{"formula": "amorphous InGaZnO4 cooled from the melt at 3 K/ps", "case": "O atom (bonded to 1 In, 2 Ga and 1 Zn; 3.68 Å from the defect) at interstitial H (charge +1; as a hydroxyl; nearest metals In at 2.6 Å, Zn at 2.6 Å, In at 2.6 Å, Ga at 2.7 Å and Zn at 2.9 Å)", "xc": "DFT-r2SCAN", "remark": "such values missed their lab check; a learned potential made the glass; includes a lasting rearrangement of the glass; the sign means little, as η is near 1", "¹⁷O quadrupolar coupling constant C_Q [MHz]": -2.84, "quadrupole asymmetry parameter η": 0.94}